Formula & Case & Functional & Remark & Electron collisional ionisation rate coefficient in a Maxwellian plasma with kT_e = 2 eV [m³/s] & Electron collisional ionisation rate coefficient in a Maxwellian plasma with kT_e = 3 eV [m³/s] & Electron collisional ionisation rate coefficient in a Maxwellian plasma with kT_e = 5 eV [m³/s] & Electron collisional ionisation rate coefficient in a Maxwellian plasma with kT_e = 10 eV [m³/s] \\
\hline
gaseous BH(AsH3) & name: (arsine)hydridoboron & binary-encounter-Bethe (BEB) theory on Hartree-Fock orbitals with an ωB97M-V threshold & not checked against measurements; a ground state's spin is unsure; a species has a lower, rearranged form & 8.7e-16 & 4.2e-15 & 1.8e-14 & 7.2e-14 \\
gaseous Zn(NHMe)2 & name: bis(methylamido)zinc & binary-encounter-Bethe (BEB) theory on Hartree-Fock orbitals with an ωB97M-V threshold & not checked against measurements & 6.9e-16 & 4.1e-15 & 2.1e-14 & 9.8e-14 \\
gaseous ZrF(NMe2)2 & name: bis(dimethylamido)fluorozirconium & binary-encounter-Bethe (BEB) theory on Hartree-Fock orbitals with an ωB97M-V threshold & not checked against measurements; Hartree-Fock's electronic state may differ from DFT's & 1.5e-15 & 7e-15 & 3.2e-14 & 1.5e-13 \\
gaseous FeBr2(CO) & name: dibromo(carbonyl)iron & binary-encounter-Bethe (BEB) theory on Hartree-Fock orbitals with an ωB97M-V threshold & not checked against measurements; its ionization threshold is unsure; Hartree-Fock's electronic state may differ from DFT's & 4.4e-16 & 3.5e-15 & 2.2e-14 & 1e-13 \\
gaseous MoCl4(NH2) & name: amidotetrachloromolybdenum & binary-encounter-Bethe (BEB) theory on Hartree-Fock orbitals with an ωB97M-V threshold & not checked against measurements; its ionization threshold is unsure; Hartree-Fock's electronic state may differ from DFT's & 3.5e-16 & 3.2e-15 & 2.3e-14 & 1.2e-13 \\
gaseous TiClBr & name: bromochlorotitanium & binary-encounter-Bethe (BEB) theory on Hartree-Fock orbitals with an ωB97M-V threshold & not checked against measurements; Hartree-Fock's electronic state may differ from DFT's & 3.4e-16 & 2.8e-15 & 1.7e-14 & 8.4e-14 \\
gaseous SeCl(NH2) & name: amidochloroselenium & binary-encounter-Bethe (BEB) theory on Hartree-Fock orbitals with an ωB97M-V threshold & not checked against measurements & 3.5e-16 & 2.6e-15 & 1.5e-14 & 7.3e-14 \\
gaseous C2H3Cl & name: chloroethylene & binary-encounter-Bethe (BEB) theory on Hartree-Fock orbitals with an ωB97M-V threshold & not checked against measurements & 1.7e-16 & 1.5e-15 & 9.8e-15 & 5.3e-14 \\
gaseous NbO(NH2) & name: amidooxoniobium & binary-encounter-Bethe (BEB) theory on Hartree-Fock orbitals with an ωB97M-V threshold & not checked against measurements; Hartree-Fock's electronic state may differ from DFT's & 6.8e-16 & 3.5e-15 & 1.7e-14 & 7e-14 \\
gaseous AuBr3 & name: gold tribromide & binary-encounter-Bethe (BEB) theory on Hartree-Fock orbitals with an ωB97M-V threshold & not checked against measurements; its ionization threshold is unsure; Hartree-Fock's electronic state may differ from DFT's & 4.1e-16 & 3.6e-15 & 2.4e-14 & 1.2e-13 \\
gaseous ZnCl(StBu) & name: (tert-butanethiolato)chlorozinc & binary-encounter-Bethe (BEB) theory on Hartree-Fock orbitals with an ωB97M-V threshold & not checked against measurements & 5e-16 & 3.9e-15 & 2.6e-14 & 1.3e-13 \\
gaseous SiH3(NHMe) & name: (methylamino)silane & binary-encounter-Bethe (BEB) theory on Hartree-Fock orbitals with an ωB97M-V threshold & not checked against measurements & 2.5e-16 & 1.9e-15 & 1.2e-14 & 6.5e-14 \\
gaseous Rh(O2CH) & name: (formato)rhodium & binary-encounter-Bethe (BEB) theory on Hartree-Fock orbitals with an ωB97M-V threshold & not checked against measurements; Hartree-Fock's electronic state may differ from DFT's & 2.7e-16 & 2.1e-15 & 1.3e-14 & 6.9e-14 \\
gaseous Ga(allyl)Me & name: (allyl)(methyl)gallium & binary-encounter-Bethe (BEB) theory on Hartree-Fock orbitals with an ωB97M-V threshold & not checked against measurements & 9.2e-16 & 4.9e-15 & 2.4e-14 & 1.1e-13 \\
gaseous WFCl5 & name: pentachlorofluorotungsten & binary-encounter-Bethe (BEB) theory on Hartree-Fock orbitals with an ωB97M-V threshold & not checked against measurements; Hartree-Fock's electronic state may differ from DFT's & 1.9e-16 & 2.2e-15 & 1.8e-14 & 1.1e-13 \\
gaseous SnF4(OMe2) & name: (dimethyl ether)tetrafluorotin & binary-encounter-Bethe (BEB) theory on Hartree-Fock orbitals with an ωB97M-V threshold & not checked against measurements & 4.1e-17 & 6e-16 & 6.7e-15 & 5.4e-14 \\